DFT results

formula & symmetry & functional & result \\
\hline
glaserite-type K3Na(SeO4)2 & P-3m1 & r2SCAN & E$_{f}$ -1.5 eV/atom \\
As1 Mg1 Na1 & F$\bar{4}$3m & r2SCAN & bulk elastic modulus 44 GPa \\